Q: What does r²SCAN+rVV10 give for adsorption system of WOCl4 on hydroxylated ZrO2(-111) (monoclinic phase), 4.5 bridging OH nm^-2 (adsorbed without dissociation, 0.75/nm²) (remark: a bond of the surface opens)?
A: The sum of the net atomic Bader charges over the adsorbate is -0.36 e and the vacuum level shift upon adsorption is 1.18 eV.

Q: What does r²SCAN+rVV10 give for an isolated slab with 8 metal-atom layers built from bulk Fm-3m HfO2 in the (111) orientation (adsorbates: none, symmetry: constrained) (remark: not checked against measurements; keeps its phase only while its symmetry is held)?
A: The surface energy per unit area (mean of both faces) is 1.34 J m⁻², the energy difference E − Em (m: bulk monoclinic P21/c phase) is 433.5 meV per cation, the E_rel with respect to the lowest minimum located for this film is 45 meV per cation and the absolute vacuum-level difference between the two surfaces is 0.00 eV.

Q: What does HSE06 give for Al-site Pd in α-Al2O3 (R-3c) (total magnetic moment 0 μB for q = +1 and 1 μB for q = 0) (remark: such barriers missed their lab check, and real ones can be far lower)?
A: The height of the crossing point above the initial-state minimum in the configuration coordinate diagram, hole capture at q = 0 is 0.62 eV and the Marcus barrier for hole capture in charge state 0 is 0.45 eV.

Q: What does r²SCAN+rVV10 give for tetragonal (P42/nmc) ZrO2 with Ge on 6.25% of the cation sites (clamped to the polar phase's (111) plane at +1% biaxial strain, in its own lowest orientation, one quasi-random Zr30Ge2O64 cell)?
A: The density ρ is 5.991 g/cm³ and the ω_eff of the polar phonons is 226 cm⁻¹.

Q: What does LDA on r²SCAN geometries give for the (110) APB in AlAs (F-43m) (after in-plane rigid-body translation from the ideal structure, 3% compressive strain normal to the plane, including work against the constant stress) (remark: not checked against measurements)?
A: The planar fault energy is 927 mJ/m².

Task: estimate the PBEsol ΔSCF on r²SCAN+rVV10 geometries result for a C atom (bonded to 3 H and Pt, and to Mo of the surface) of intact adsorbed Pt(MeCp)Me3 on pristine molybdenum (110) substrate (surface coverage 0.89 nm⁻²) (remark: its lab check passed, but had no case like this; partly dissociated, with a bond stretched by over 18%).
Answer: carbon 1s electron binding energy below the Fermi level after calibration against a single experimental peak 283.80 eV

Q: What does r²SCAN-D4//rev-vdW-DF2 give for gaseous NbI5 in the saturated vapor over solid Nb2I10 (molecular crystal, space group P-1, 1 formula unit per primitive cell) (remark: the same calculation in rev-vdW-DF2 missed its lab check on differences between like compounds; melting and decomposition are ignored; the crystal's vibrations may need more k-points)?
A: The mole fraction in the saturated vapor at a total pressure of 1 Torr is 1.

Task: estimate the HSE06 result for Ag_ad on free-standing ML phosphorene (remark: depends on the cell's size; such values missed their lab check).
Answer: ε(0/1−) − Ev 1.82 eV, Ec − ε(0/1−) -0.22 eV and Fermi-level position of the 0/-1 charge-state transition, with the vacuum level as zero -3.64 eV

Task: estimate the r²SCAN+rVV10 result for wurtzite AlN with Mg on 8.33% of the cation sites and Si on 8.33% of the cation sites ((0001) film at -1% biaxial strain, one quasi-random Al40Mg4Si4N48 cell) (remark: not checked against measurements).
Answer: piezoelectrically stiffened longitudinal sound velocity along the c axis 11.18 km s⁻¹

Q: What does r²SCAN+rVV10//rev-vdW-DF2 give for SiH adsorbed on the Ni(111) surface (remark: the same calculation in rev-vdW-DF2 missed its lab check)?
A: The formation energy relative to SiH4(g) and H2(g) is -1.13 eV.

Q: What does a collision-limit estimate on ωB97M-V//PBE0-D3(BJ) give for the gas-phase reaction VBr2 → VBr + Br (remark: not checked against measurements; unsure, as CCSD(T) disagrees)?
A: The common logarithm of an upper bound on the high-pressure-limit rate constant in s⁻¹ at 200 °C is -25.6, the common logarithm of an upper bound on the high-pressure-limit rate constant in s⁻¹ at 300 °C is -18.2 and the common logarithm of an upper bound on the high-pressure-limit rate constant in s⁻¹ at 400 °C is -13.0.

Task: estimate the rev-vdW-DF2 on r²SCAN+rVV10 geometries result for the reaction Si-C + NH3 → Si-NH2 + H-C of one molecule with one Si-C bond in non-crystalline silicon oxycarbide containing 9 atom % C but no H (simulation cell Si42C10O64) (at a 1.89 Å scissile bond chosen as representative, where the attacked silicon has 3 O and 1 C ligands and the leaving carbon binds 4 Si, its other bonds at 107°, 114° and 117° to this one) (remark: not checked against measurements; the glass is a bond-switching model; other bonds change too).
Answer: relative energy ΔE of the reactant complex (free gas + empty glass = 0) 0.09 eV

Task: estimate the HSE06-D3(BJ)//r²SCAN+rVV10 result for the etch step (*O)3SiCl + HF(g) → (*O)3SiF + HCl(g) (HF replacing Cl) on SiO2(101) (α-cristobalite, 4.9 Cl/nm²) (1.63 nm² slab model).
Answer: calculated electronic gap of the starting thin slab model, counting surface states 7.76 eV, highest occupied orbital energy of the initial slab on the absolute vacuum scale -9.28 eV, position of the slab's lowest empty level prior to reaction, with the vacuum level set to zero -1.51 eV, calculated thin-slab band gap including surface states at the transition state 7.52 eV, calculated thin-slab band gap including surface states after the reaction step and removal of any gaseous product 7.76 eV and highest occupied energy level of the slab relative to vacuum after the reaction step and removal of any gaseous product -9.33 eV

Q: What does PBEsol ΔSCF on r²SCAN geometries give for a Zn-on-Ga antisite in InGaZnO4 (P2/m) (Ga and Zn ordered in rows, charge -1, atom: Ga with 5 O at 1.86 to 2.02 Å, 3.1 Å from the defect) (remark: such values missed their lab check, which had only other elements)?
A: The Ga 2p core-level shift (CLS) referenced to the ideal bulk crystal is -0.55 eV.

Task: estimate the r2SCAN result for Si-site Cu in RuSi (Pm-3m) (remark: not checked against measurements).
Answer: formation energy relative to the most stable Cu site in the extreme Ru-rich limit, where a native defect has zero formation energy 0.00 eV, formation energy relative to the most stable Cu site in the extreme Si-rich limit, where a native defect has zero formation energy 0.45 eV and E_f − E_f,min for Cu sites at mid-range chemical potentials 0.00 eV

Task: estimate the HSE06 result for a Hf atom (bonded to 6 O at 1.95 to 2.39 Å and 1 H at 1.97 Å; bonded to the added H; 1.4 Å into the orthorhombic Hf0.5Zr0.5O2 from the interface) at interstitial H (charge -1; 1.1 Å into the orthorhombic Hf0.5Zr0.5O2 from the interface) in a stack of o-Hf0.5Zr0.5O2(100) on a-SiO2 (remark: one small model of the interface; the alloy is an ordered stand-in).
Answer: ground-state IAO charge of Hf 1.47 e

Task: estimate the RPBE//rev-vdW-DF2 result for the elementary step W(CH)* + * → W* + CH* on W(110).
Answer: transition-state energy relative to the adsorbed reactant 0.11 eV

Task: estimate the harmonic transition-state theory on r²SCAN+rVV10//rev-vdW-DF2 result for the reaction CHCCHCCH* → CHCCH* + CHC* on Al-terminated RuAl(100) (remark: the same calculation in rev-vdW-DF2 missed its lab check on barriers; no saddle was found on the path).
Answer: log10 of the forward rate constant in s⁻¹ at 200 °C -3.5, log10 of the forward rate constant in s⁻¹ at 300 °C -0.4, log10 of the forward rate constant in s⁻¹ at 400 °C 1.8 and log10 of the reverse rate coefficient in s⁻¹ per surface site at 300 °C, for unit coverages of the reacting species 8.8

Q: What does scalar-relativistic r²SCAN give for a neutral H atom interacting with a neutral Os atom in vacuum (lowest electronic state identified)?
A: The energy of the HOMO with the atoms 1.3 Å apart is -4.89 eV.

Q: What does r2SCAN give for polar orthorhombic ZrO2 (space group 29) with cation-site Cr at 12.5% and compensating O vacancies on 3.12% of the O sublattice (stress-free, one Zr28Cr4O62 SQS, homogeneous ferroelectric reversal along the tetragonal-mediated path) (remark: the same calculation in r2SCAN+rVV10 missed its lab check; the tetragonal structure is distorted; real films switch at far lower fields)?
A: The intrinsic coercive field for forward switching, from the steepest slope of the energy path is 33.5 MV/cm and the homogeneous-switching coercive field from the path's steepest slope, backward is 30.6 MV/cm.

Q: What does HSE06 on r²SCAN geometries give for an O atom (bonded to 1 Ga and 2 Zn; 3.14 Å from the defect) at interstitial H (charge -1; as H on metal; nearest metals Zn at 1.7 Å, In at 1.8 Å, Zn at 2.6 Å, Ga at 3.2 Å and Zn at 3.2 Å) in amorphous phase of In-Ga-Zn-O with 1:1:4 cation stoichiometry (remark: such values missed their lab check; a learned potential made the glass; usually not the lowest form at this charge)?
A: The ¹⁷O quadrupole coupling constant (C_Q) is 3.86 MHz.

Q: What does B2GP-PLYP-D3(BJ)//ωB97X-D3(BJ) give for gaseous CF3OO (name: trifluoromethylperoxyl radical)?
A: The AEA is 2.44 eV.

Q: What does scalar-relativistic r²SCAN give for an isolated pair of neutral Li and Mg atoms (lowest electronic state found, spin-unrestricted)?
A: The expectation value of the total spin-squared operator S² at r = 0.6 Å is 0.78, the expectation value of the total spin-squared operator S² at r = 0.7 Å is 0.79, the expectation value of the total spin-squared operator S² at r = 0.8 Å is 0.80, the expectation value of the total spin-squared operator S² at r = 0.9 Å is 0.81, the expectation value of the total spin-squared operator S² at r = 1 Å is 0.81 and the expectation value of the total spin-squared operator S² at r = 1.1 Å is 0.81.

Task: estimate the PBEsol result for Cu4 cluster adsorbed on the bare TiN(111) surface with Ti termination (unreacted with the surface) (remark: the same calculation in r2SCAN+rVV10 missed its lab check; the slab's magnetism may be an artefact).
Answer: energy of the heaped or upright form less the flat-lying form 1.33 eV